- Co<sub>3</sub>(SeO<sub>3</sub>)<sub>3</sub>·H<sub>2</sub>O in P-1: r2SCAN+U B/G ratio 1.80, longitudinal sound velocity 4.15 km s⁻¹, shear wave velocity 2.34 km s⁻¹, Debye velocity 2.60 km s⁻¹, Debye temp. 331 K, κ<sub>L</sub>,min 0.90 W/(m·K)
- H<sub>2</sub>SeO<sub>4</sub> in P2<sub>1</sub>2<sub>1</sub>2<sub>1</sub>: r2SCAN+rVV10 B/G ratio 1.33, longitudinal sound velocity 3.59 km s⁻¹, shear wave velocity 2.20 km s⁻¹, Debye velocity 2.43 km s⁻¹, Debye temp. 327 K, κ<sub>L</sub>,min 0.91 W/(m·K)
- Rh5Te8 in P-3m1: r2SCAN (remark: metallic, and in good metals electrons carry most of the heat) B/G ratio 2.23, longitudinal sound velocity 3.65 km s⁻¹, shear wave velocity 1.94 km s⁻¹, Debye velocity 2.16 km s⁻¹, Debye temp. 225 K, κ<sub>L</sub>,min 0.51 W/(m·K)
- magnesium rhodium iridium oxide (Mg<sub>2</sub>RhIrO<sub>6</sub>) in R3: r2SCAN B/G ratio 2.38, longitudinal sound velocity 6.75 km s⁻¹, shear wave velocity 3.50 km s⁻¹, Debye velocity 3.92 km s⁻¹, Debye temp. 535 K, κ<sub>L</sub>,min 1.6 W/(m·K)
- Rh<sub>4</sub>IrIn<sub>5</sub> intermetallic in P4/mmm: r2SCAN (remark: metallic, and in good metals electrons carry most of the heat) B/G ratio 2.61, longitudinal sound velocity 4.75 km s⁻¹, shear wave velocity 2.39 km s⁻¹, Debye velocity 2.69 km s⁻¹, Debye temp. 314 K, κ<sub>L</sub>,min 0.82 W/(m·K)
- Ag<sub>3</sub>GeSe<sub>2</sub>S<sub>2</sub> in C2: r2SCAN (remark: metallic, and in good metals electrons carry most of the heat) B/G ratio 4.74, longitudinal sound velocity 3.68 km s⁻¹, shear wave velocity 1.49 km s⁻¹, Debye velocity 1.69 km s⁻¹, Debye temp. 175 K, κ<sub>L</sub>,min 0.45 W/(m·K)
- Sn<sub>2</sub>SbSe in P4mm: r2SCAN+rVV10 (remark: metallic, and in good metals electrons carry most of the heat) B/G ratio 2.74, longitudinal sound velocity 3.23 km s⁻¹, shear wave velocity 1.60 km s⁻¹, Debye velocity 1.80 km s⁻¹, Debye temp. 176 K, κ<sub>L</sub>,min 0.39 W/(m·K)
- Y<sub>2</sub>O<sub>2</sub>CN<sub>2</sub> in P6<sub>3</sub>/mmc: r2SCAN B/G ratio 4.65, longitudinal sound velocity 6.26 km s⁻¹, shear wave velocity 2.56 km s⁻¹, Debye velocity 2.90 km s⁻¹, Debye temp. 359 K, κ<sub>L</sub>,min 1.1 W/(m·K)